Calculated properties

1. alpha-quartz silicon dioxide (P3221), Al-on-Si substitution neighboring a S-on-O substitution, most stable configuration of each charge state: DFT (r2SCAN) (remark: not checked against measurements) lowest principal elastic dipole moment at charge +1 and E_F = E_v (positive sign: defect expands the lattice) -8.5 eV, middle principal elastic dipole moment at charge +1, Fermi level at VBM (sign convention: positive expands the crystal) 0.5 eV, most positive principal value of the elastic dipole tensor for charge state +1, Fermi level pinned at the VBM (positive for an expansive defect) 11.0 eV
2. pristine GaN(10-10), ordered monolayer of the phosphonic acid C11H25O4P (R-PO(OH)2 → RPO3H* + H*, R = 11-hydroxyundecyl, H* on a surface anion): r2SCAN+rVV10 on rev-vdW-DF2 geometries (remark: not checked against measurements; a small difference, which magnifies errors; at one density or more, protons moved, so the layer isn't quite the equation's product) incremental reaction energy per added molecule (2.43 → 3.04 nm⁻², negative if exothermic) -7.1 eV, incremental reaction energy per added molecule (3.04 → 4.06 nm⁻², negative if exothermic) -2.8 eV
3. amorphous Ga-Zn oxide (Ga:Zn = 1:1), Ga atom (bonded to 5 O; to 4 O without the defect; 3.22 Å from the defect) at interstitial H (charge -1; as a hydroxyl; nearest metals Ga at 2.4 Å, Ga at 2.6 Å, Zn at 2.7 Å, Ga at 2.8 Å and Ga at 2.8 Å): HSE06 on r2SCAN geometries (remark: such values missed their lab check; a learned potential made the glass; metals trap two of the electrons; the sign means little, as η is near 1) ⁷¹Ga quadrupole coupling C_Q (eQV_zz/h) 17.6 MHz
4. SiC (F-43m), in biaxial tension in (100), equal strains in the plane, free along its normal: DFT (r2SCAN) out-of-plane strain at 12% biaxial strain -8.6 %, out-of-plane strain at 14% biaxial strain -10.0 %, out-of-plane strain at 16% biaxial strain -11.3 %, out-of-plane strain at 18% biaxial strain -12.6 %, out-of-plane strain at 20% biaxial strain -14.2 %, out-of-plane strain at 22% biaxial strain -16.2 %
5. wurtzite aluminum nitride, B-on-Al substitution neighboring a Zr-on-Al substitution, charge 0, spin 1/2, about C1 symmetry, nucleus: B with 4 N at 1.59 to 1.72 Å, part of the defect, 3.15 Å from the atom with the most spin: r2SCAN on HSE06 geometries (remark: in a test radical the isotropic part was over 25% off the all-electron value) isotropic component of the boron-11 hyperfine interaction 40.2 MHz, ¹¹B anisotropic hyperfine constant b (A∥ = a + 2b) 2.14 MHz
6. A-type lanthanum(III) oxide, C-on-La substitution, spin magnetic moments of 3 and 2 μB in charge states +4 and +3, respectively, metastable in charge state +3: r2SCAN + one-dimensional multiphonon theory with HSE06 coupling (remark: it has rearranged away from the named sites; the same atoms are lower as another defect; the spin is unsure; one charge would lose its carrier to a band; the host also self-traps holes; from an extrapolated curve; the repulsion is overstated; such values missed their lab check badly, and real capture can be far faster) hole capture cross-section σ_p at room temperature via direct multiphonon emission, defect charge q = +3 before capture 1.4e-24 cm²
7. cobalt monosilicide (P213), cleavage along the (100) plane, B20-type structure, d = 1.28 Å across the cleaved interlayer, both faces terminating in Co and Si: DFT (r2SCAN) broken-bond density 73.0 per nm², longitudinal elastic constant normal to the plane 421 GPa
8. molybdenum(IV) sulfide, S PKA, 2H, bonded to 3 Mo, 150 atoms at 0 K, r2SCAN+rVV10 lattice, kick [0.7 0.3 -1 0.48], 31° off bond, 0.8 Å impact parameter with the S atom 4.4 Å ahead, one run after a 51.4 eV kick: r2SCAN molecular dynamics recoil atom displacement after 442.21 fs 6.52 Å, recoil atom displacement after 665.53 fs 6.65 Å, recoil atom displacement after 992.02 fs 6.51 Å
9. gas-phase dissociative ionization e⁻ + SbCl2(NHtBu) → SbCl2⁺ + NHtBu + 2 e⁻: PBE0-D3(BJ)//ωB97X-D3(BJ) (remark: not checked against measurements) thermochemical threshold at 0 K 10.95 eV
10. a shorted capacitor of polar (Pca21) HfO2 (001) between Ti-ended TiN(111) electrodes, 10 cation planes thick, rock-salt TiN strained to fit the film, abrupt single-domain model, polarization counted from cubic fluorite: r2SCAN+rVV10 (remark: not checked against measurements) zero-field P_z of the mid-film structure (cubic fluorite reference) 55.3 μC/cm², mid-film electric displacement 55.4 μC/cm², out-of-plane strain ε_33 at the film's midplane (reference: bulk at the same in-plane lattice) -0.1 %, average out-of-plane polar cation–anion displacement in the bulk 0.29 Å
11. gaseous IrF2Cl2, name: dichlorodifluoroiridium: binary-encounter-Bethe (BEB) theory on G0W0 levels//ωB97X-D3(BJ) (remark: not checked against measurements) total electron impact ionisation cross-section at 12 eV 0.0494 Å², total electron impact ionisation cross-section at 15 eV 1.24 Å², total electron impact ionisation cross-section at 20 eV 4.21 Å², total electron impact ionisation cross-section at 30 eV 8.69 Å², total electron impact ionisation cross-section at 50 eV 12.7 Å², total electron impact ionisation cross-section at 70 eV 13.8 Å²
12. amorphous In-Ga-Zn oxide (In:Ga:Zn = 1:2:1), Ga atom (bonded to 5 O; 2.51 Å from the defect) at interstitial H (charge -1; as a hydroxyl; nearest metals Ga at 2.2 Å, Zn at 2.4 Å, Zn at 2.5 Å, Ga at 2.5 Å and Zn at 2.6 Å): DFT (r2SCAN) (remark: such values missed their lab check; a learned potential made the glass; metals trap two of the electrons, and in HSE06 such forms are almost never as stable as charge +1; includes a lasting rearrangement of the glass) ⁷¹Ga quadrupole coupling C_Q (eQV_zz/h) 9.0 MHz, electric field gradient asymmetry parameter 0.69
13. B4 zinc(II) oxide, Ag-on-Zn substitution, charge state -1, free-carrier scattering neglected, defect concentration 1 × 10²⁰ cm⁻³, directionally averaged: HSE06 (partly with r2SCAN force constants) + T-matrix and Boltzmann transport (remark: the same calculation in r2SCAN missed its lab check on dopants that give free carriers) lattice thermal conductivity at room temperature with defect scattering from the mass difference only 47.7 W/(m K)
14. intergranular diffusion of Bi along the Σ5 (210)[001] symmetrical tilt boundary in fcc Cu: RPBE (remark: the same calculation in r2SCAN missed its lab check; may depend on the cell's width) change in diffusion activation energy from bulk to boundary (direction of lowest activation energy) 0.18 eV, minimum Q_gb plus segregation energy, relative to lattice diffusion -1.40 eV
15. polar orthorhombic HfO2 doped with 3.12% Ca (cation-site basis) with both compensating (1.56%) and uncompensated (3.12%) vacancies on the O sites, stress-free boundary conditions, one quasirandom Hf31CaO61 simulation cell, whole-cell polarization switching that swaps polar and spacer layers: DFT (r2SCAN) (remark: not checked against measurements) energy of the polarization-reversed state with respect to the starting state, for a fixed dopant arrangement 32.9 meV per formula unit
16. Cl hopping along the coincidence-site interface of Ir(111) with Si-terminated cubic 3C-SiC(111), 4:3 surface unit cells, twist angle 30°, in-plane strain in SiC of 1.9% and 1.9%: DFT (r2SCAN) (remark: this method missed its lab check; an idealized interface) ΔE_seg (reference: most stable solute site in bulk Ir, negative = segregation favored) -2.38 eV
17. reaction Co(tmeda)Cl2* + AlH3* → Co(tmeda)Cl* + AlH3Cl* on Co(0001), tmeda: tetramethylethylenediamine: rev-vdW-DF2 (remark: this method puts whole depositions too far uphill; a bond is so stretched that an adsorbate may be little more than its pieces; a pose with a barely broken bond is lower) reaction energy relative to isolated adsorbed species, without coadsorbate interactions -0.81 eV
18. Nb4N3 (I4/mmm), H trapped at a vacancy of N, the lowest of the inequivalent N sites, H next to 6 Nb, including the vacancy's formation, H taken from H2 gas, removed N referred to the pure element: DFT (r2SCAN) (remark: not checked against measurements; a site further from the vacancy may bind it more) heat of solution without zero-point correction 1.96 eV, ZPE-corrected solution energy 2.00 eV
19. atomic N adsorbed on zinc-blende ZnS(110), with one H2S for each top Zn, a third of them split into SH and H, θ = 0.82 nm⁻²: r2SCAN+rVV10 (remark: the surface is metastable, as it has a lower form; at best metastable, as a reacted form is lower in r2SCAN+rVV10) adsorption-induced deformation energy of the surface 1.82 eV, interaction energy (E_int) of the distorted fragments, adsorbate and surface -3.93 eV, non-local van der Waals contribution to the adsorption energy -0.10 eV, ΔE_ZPE on adsorption 0.09 eV, highest-frequency harmonic mode of the adsorbate 884 cm^-1
20. the aqueous cleavage of the Si-Ge bond of Si(SiH3)2(OH)-GeH3 (a cluster model of SiGe) by OH⁻, 3 further explicit waters, etchant at 1 mol/L, associative path: LC-ωPBE-D3(BJ)/SMD//B3LYP-D4 (remark: this method missed its lab check; ωB97M-V's barriers for Ge and SiGe are far above those from measured etch rates) Δ‡G at 25 °C (greatest increase from the reactants or any preceding local minimum) 49.6 kJ/mol, log10 of the per-bond transition state theory rate in s⁻¹ at 25 °C in 1 M etchant 4.1
21. hafnium mononitride (Fm-3m), vacancy-mediated migration of Fe, substitutional on the Hf site, paired with a Hf vacancy, chemical potentials limited by the elemental phases or spontaneous vacancy formation, competing compounds neglected: optB86b-vdW on r2SCAN geometries (remark: the same calculation in r2SCAN missed its lab check; diffusion in real samples may be far faster) Q with thermal equilibrium vacancies (Hf-rich limit) 4.73 eV, Q with thermal equilibrium vacancies (N-rich limit) 3.07 eV
22. c-Si (Fd-3m) containing 1.5×10²¹ V atoms per cm³ on lattice sites (3.12 at.%), neutral dopants in a periodic supercell, undoped r2SCAN lattice parameters, without SOC: HSE06 on r2SCAN geometries (remark: not checked against measurements; its carriers are neither clearly free nor bound; the valence band edge is ill-defined) lowest min.-spin V d-level centroid in the CB, E − E_VBM 2.46 eV, E_min(V d, minority spin, CB) − E_VBM 2.42 eV, upper edge of the lowest minority-spin V d band in the conduction band, above the VBM 2.49 eV, occupancy of the lowest V d level in the conduction band, minority spin 0.0 %, V weight of the lowest minority-spin V d level in the conduction band 37 %
23. ZnTe (F-43m) with Na on 6.25% of the Zn sites (1.1×10²¹ cm⁻³), periodic array of neutral dopants, at the undoped r2SCAN+rVV10 lattice, no spin-orbit coupling: LAK on r2SCAN geometries (remark: not checked against measurements) Fermi level position below the VBM in a rigid-band model of the undoped host with the same number of holes 0.252 eV, DOS at the Fermi level in the rigid-band approximation (undoped host, same hole density) 7e+21 per eV per cm³
24. In2O3 in the amorphous state, In atom (bonded to 4 O at 2.04 to 2.12 Å) (the lower in coupling of 2 such), quenched, defect-free, sample ID 7: HSE06 on r2SCAN geometries (remark: such values missed their lab check, which had only other elements; a learned potential made the glass) ¹¹⁵In C_Q 171 MHz